* lithium gallate (Pna21): BLYP (remark: of the electrons alone, at long wavelengths) refractive index (RI) 1.81, birefringence 0.0404; vs experimental value: refractive index = 1.7835 (single crystal, at 470 nm, middle principal value)
* cubic perovskite potassium tantalate, on the r2SCAN structure: r²SCAN with independent particles and G0W0's gap, at long wavelengths refractive index (RI) 2.08, birefringence 0.000; vs experimental value: refractive index = 2.24 (cubic perovskite, at 633 nm, 298 K)
* bismuthinite (bismuth sulfide) (Pnma): HSE06 hybrid DFT (remark: of the electrons alone, at long wavelengths) refractive index (RI) 3.16, birefringence 0.676
* stibnite antimony trisulfide (Pnma): DFT (PBE) (remark: of the electrons alone, at long wavelengths) refractive index (RI) 3.32, birefringence 1.05; vs experimental value: refractive index = 3.308 (at 1550 nm, crystalline state, ellipsometry), size of the birefringence = 0.37 (stibnite, single crystal, at 431 nm, difference of two measured principal indices)
* sodium molybdate (Fd-3m): revPBE (remark: of the electrons alone, at long wavelengths) refractive index (RI) 1.66, birefringence 0.000; vs experimental value: refractive index = 1.714
* green phase BaHo2CuO5: DFT-LDA (remark: of the electrons alone, at long wavelengths) refractive index (RI) 2.96, birefringence 1.02
* gadolinium aluminate perovskite: DFT (PBE) (remark: of the electrons alone, at long wavelengths) refractive index (RI) 2.12, birefringence 0.0326
* alpha-cesium chloride, on the r2SCAN+D4 structure: r2SCAN meta-GGA (remark: of the electrons alone, at long wavelengths) refractive index (RI) 1.65, birefringence 0.000; vs experimental value: refractive index = 1.642 (at 589 nm, coordination number 8)
* lead fluoride (Fm-3m), on the r2SCAN structure: r²SCAN with independent particles and G0W0's gap, at 589 nm refractive index (RI) 1.75, birefringence 0.000; vs experimental value: refractive index = 1.7415 (cubic, single crystal, at 1000 nm)
* Li2MoO4 (R-3): r2SCAN meta-GGA (remark: of the electrons alone, at long wavelengths) refractive index (RI) 1.67, birefringence 0.00333
* livingstonite HgSb4S8: BLYP (remark: it relaxed far from the starting structure; of the electrons alone, at long wavelengths) refractive index (RI) 2.30, birefringence 0.532
* NH6AsO4 (I-42d): PBE0 (remark: of the electrons alone, at long wavelengths) refractive index (RI) 1.53, birefringence 0.0770; vs experimental value: refractive index = 1.58 (single crystal, at 550 nm, in the basal plane)